DFT results

| Crystal | Space group | Case | Theory | Remark | Result |
|---|---|---|---|---|---|
| WC (tungsten carbide) | P-6m2 | vacancy-mediated Ge diffusion, C sublattice, paired with V_C, rich limits at the elemental references or the onset of spontaneous vacancy formation, other compounds not considered | PBEsol on r²SCAN geometries | the same calculation in r2SCAN missed its lab check; diffusion in real samples may be far faster | activation energy of diffusion with equilibrium vacancies, W-rich 5.49 eV; activation energy of diffusion with equilibrium vacancies, C-rich 5.98 eV |
| β-ZrF$_4$ (100) facet | - | ligand transfer F* + Al(CH3)3 → CH3* + AlF(CH3)2, which hands CH3 to a top Zr atom (originally bonded to 6 F), 1.54 nm² surface cell | HSE06-D3(BJ)//r²SCAN+rVV10 | r2SCAN+rVV10 missed its lab check on barriers; a higher saddle may lie on the way; a lower path may exist; a more strongly bound state lies off this path | overall barrier including desorption (largest rise from any state to a later one) 1.82 eV |
| hydroxylated m-HfO$_2$(-111) slab with 2.3 singly coordinated and 2.3 bridge-bonded OH groups per nm² of surface | - | surface Hf atom (bonded to 6 O, and to O of the adsorbate; 1.6 Å below the adsorbate-free surface's top heavy atom) beside the adsorbed product of the step O-Sn(NMe2)3* + H2O → O-Sn(NMe2)2(OH)* + HNMe2 (earlier: Sn(NMe2)4 binds at O-H and loses NMe2 as HNMe2), θ = 0.76 nm⁻² | PBEsol ΔSCF on r²SCAN+rVV10 geometries | its lab check passed, but had no case like this; its calibration, in a metal, may not carry over; the product may have lower forms; less sure for a transition metal in a compound | Hf 4f7/2 core-level binding energy (CLBE, from the surface's pre-adsorption vacuum level, aligned to one measured peak) 21.14 eV |
| polar orthorhombic (Pca21) HfO2 with La on 12.5% of the cation sites and compensating vacancies on 3.12% of the O sites | - | clamped to the polar phase's (001) plane at -2% biaxial strain, in its own lowest orientation, one quasi-random Hf28La4O62 cell | r2SCAN meta-GGA | not checked against measurements | shortest lattice parameter of the pseudocubic cell 5.005 angstrom; intermediate-length cell edge in the pseudocubic setting 5.184 angstrom; longest pseudocubic axis 5.331 angstrom |
| C_O with added H near the a-Al$_2$O$_3$/a-InGa$_3$Zn$_2$O$_8$ interface | - | within non-crystalline InGa$_3$Zn$_2$O$_8$, 1.0 Å from interface no. 1 | HSE06 hybrid DFT | one site in one model; the passivant doesn't stay bonded at the defect; its depth differs with its charge | spin-only total magnetic moment of the supercell, charge state +2 1 μ_B; largest Hirshfeld atomic magnetic moment, on C, in charge state +2 0.49 μ_B |
| cyclo[CCH2CH2CHCHCH2CHCH] adsorbed on Rh(100) | - | - | optB88-vdW//rev-vdW-DF2 | the same calculation in rev-vdW-DF2 missed its lab check | ΔE$_f$ [CH$_4$(g)/H$_2$(g) reference] 6.06 eV |
| AlN (aluminum nitride) | P6$_3$mc | ordered alloy with O on 1 of 8 N sites, wurtzite structure, neutral Al$_8$N$_7$O supercell, space group Cm, sheared on (10-10) along [-12-10], all other stress components relaxed | r2SCAN meta-GGA | the cell distorts with no load, and only one orientation of that was followed | Al-N bond length (most elongated bond of this type) under a shear strain of 17.5% 1.998 angstrom; Al-N bond length (most elongated bond of this type) under a shear strain of 21% 2.010 angstrom; Al-N bond length (most elongated bond of this type) under a shear strain of 22.6% 2.011 angstrom; Al-N bond length (most elongated bond of this type) under a shear strain of 24.5% 2.009 angstrom |
| a single Co adatom on one layer of pseudomorphic Co on Ru(0001) | - | - | DFT (PBEsol) | the added element's arrangement is assumed | ΔE$_{hcp}$-fcc -0.118 eV |
| amorphous Ga-Zn oxide (Ga:Zn = 5:1) | - | O atom (bonded to 2 Ga and 1 Zn at 1.81 to 1.92 Å), defect-free, quenched sample 7 | r²SCAN with semicore states | such values missed their lab check; a learned potential made the glass | ¹⁷O NMR quadrupolar coupling parameter C_Q 6.86 MHz |
| OsAl | Pm-3m | free-standing 2.97 nm thick (110) film, 14 atomic layers | RPBE on rescaled r²SCAN geometries | this method missed its lab check on elements' work functions | work function Φ 4.73 eV |
| antipolar Pbca phase of Hf$_{0.5}$Zr$_{0.5}$O$_2$ | - | in-plane cell vectors of the polar phase's (011) plane scaled by +2% biaxial strain, own orientation of lowest energy, one special quasi-random Hf$_{16}$Zr$_{16}$O$_{64}$ cell | HSE06 on r²SCAN+rVV10 geometries | not checked against measurements | ΔE vs. polar Pca21 film 4.1 meV per formula unit |
| hafnon (hafnium silicate) | - | (P$_{Si}$–P$_{Si}$) defect complex, spin-1/2 center with charge +1 and roughly C1 symmetry | r²SCAN on HSE06 geometries | this charge is never the stable one | combined contribution of all hafnium atoms to the net spin magnetisation 0.05 electrons; combined contribution of all oxygen atoms to the net spin magnetisation 0.47 electrons; combined contribution of all phosphorus atoms to the net spin magnetisation 0.48 electrons; combined contribution of all silicon atoms to the net spin magnetisation 0.01 electrons |
| gas-phase dissociative electron attachment e⁻ + Ni(OH)(hfac) → Ni(hfac)⁻ + OH | - | hfac: hexafluoroacetylacetonato | ωB97M-V//ωB97X-D3(BJ) | not checked against measurements; the double hybrid and the other functionals disagree; a ground state's spin is unsure | 0 K thermochemical limit for the reaction 1.92 eV |
| pre-reactive complex of the gas-phase protonolysis reaction Ta(N(CH$_3$)$_2$)5 + N$_2$H$_4$ -> Ta(N(CH$_3$)$_2$)4(NH$_2$NH) + HN(CH$_3$)$_2$ | - | multiplicity = 1 | PW6B95-D3(BJ)//ωB97X-D3(BJ) | not checked against measurements | H$_{rel}$ (298 K, separated reactants as zero) -52.7 kJ/mol |
| [Ga(C$_6$H$_{19}$N$_4$)(OH)(H$_2$O)$_2$]³⁺(aq) | - | octahedral, singlet, ligand bound by 3 amine N, protonated at amine N; ligand, in any protonation state: triethylenetetramine | ωB97M-V/SMD//B3LYP-D4 with no outer waters | - | IAO charge on Ga 1.22 e; intrinsic atomic orbital charge on the triethylenetetramine ligand 1.84 e; sum of IAO atomic charges over the OH ligand -0.48 e; mean IAO fragment charge per aquo ligand 0.21 e; max q$_{IAO}$(H) 0.443 e |
| the reaction N2* → 2 N* on Mo(321) precovered with 12.6 NH per nm² | - | 1.11 nm² cell | harmonic transition-state theory on RPBE//rev-vdW-DF2 | the barrier may be too high, as the path starts above the reactants' lowest state; the layer rearranges into a higher form than its reference, and a lower one may exist; any barrier to entering the layer is left out | log10 of the reactive sticking coefficient at 300 °C, neglecting site blocking by the layer -9.7 |
| Al$_2$O$_3$-on-silicon system with (001) substrate orientation | - | O atom (bonded to 1 Si at 1.61 Å and 1 Al at 1.76 Å with an angle of 131°; 3.0 Å from the defect's centre; 0.2 Å into the amorphous Al2O3 from the interface) at a Si dangling bond (backed by two Si and one O) with P in place of the Si (charge -1; spin moment 1 μB; 0.8 Å into the Si from the interface) in a stack | r²SCAN ΔSCF on HSE06 geometries | atoms' shifts narrowly missed their lab check; one small model of the interface; the mean of any spin-split line; includes a wider rearrangement of the stack | O 1s XPS peak shift toward higher binding energy from the average position inside the amorphous Al$_2$O$_3$ before the defect is introduced -1.64 eV |
| aqueous reaction of H$_3$PO$_4$ with Si(NH$_2$)$_2$(OH)–NHSiH$_3$ (a molecular model of silicon nitride) to cleave the Si–N linkage | - | associative pathway, 6 additional explicit waters, etchant concentration 1 mol/L | LC-ωPBE-D3(BJ)/SMD//B3LYP-D4 | this method missed its lab check | Gibbs free energy of the product complex relative to the separated reactants at 25 °C -100.9 kJ/mol |
| sublimation Al2(CH2SiMe3)4(OiPr)2(s) → Al2(CH2SiMe3)4(OiPr)2(g) (CH2SiMe3 has SMILES C[Si](C)(C)[CH2-]) | - | molecular solid in P-1, primitive cell of 2 formula units, assumed to pack like the corresponding indium compound | PBE0-D4//rev-vdW-DF2 | the same calculation in rev-vdW-DF2 missed its lab check on differences between like compounds | magnitude of the static lattice energy (vibrations neglected) 133.2 kJ/mol; estimated sublimation enthalpy ΔH$_{sub}$ at 298 K (static ΔE$_{sub}$ − 2RT) 128.3 kJ/mol; static sublimation energy (D4 dispersion term only) 161.4 kJ/mol |
| NbN (niobium nitride) | P-6m2 | dissolved Ga, element-rich limits at μ$_i$ = μ$_i$(pure element) or where a vacancy formation energy reaches zero, other compounds neglected | PBEsol on r²SCAN geometries | not checked against measurements | equilibrium activation energy for diffusion by the interstitial mechanism, relative to its most stable site (Nb-rich limit) 7.76 eV; equilibrium activation energy for diffusion by the interstitial mechanism, relative to its most stable site (N-rich limit) 10.42 eV |
| monoclinic HfO$_2$, space group P21/c, with Mg on 3.12% and W on 3.12% of cation sites | - | fully relaxed, single Hf$_{30}$MgWO$_{64}$ SQS | DFT (PBEsol) | not checked against measurements | shortest lattice parameter of the pseudocubic cell 5.090 angstrom; intermediate-length cell edge in the pseudocubic setting 5.165 angstrom; longest pseudocubic axis 5.265 angstrom |
| heavily Sn-doped InAlP$_2$ (P-4m2) with 6.25% substitution on the In sublattice (6.8×10²⁰ cm⁻³) | - | ordered alloy, periodically repeated neutral dopants, lattice constants fixed at the undoped r2SCAN values, no SOC | HSE06 on r²SCAN geometries | not checked against measurements; a negative gap means that bands overlap; its carriers are neither clearly free nor bound | computed occupied–unoccupied gap of the doped cell on the sampled k-grid -0.010 eV |
| Al(CH$_3$)$_3$Cl on Al-terminated D0₂₃-ZrAl$_3$(110) | - | - | rev-vdW-DF2 | - | q$_{Bader}$(ads) -0.90 e; adsorbate-induced work function change, one adsorbate per 1.47 nm² 0.38 eV; highest adsorbate normal-mode frequency (harmonic approximation) 3030 cm^-1 |
| Ta (tantalum) | Im-3m | randomly placed W atoms on Ta sites, defect-to-lattice-site ratio 25.0:100 | LDA on PBEsol geometries | - | density of states at the Fermi level 0.98 states/(eV atom) |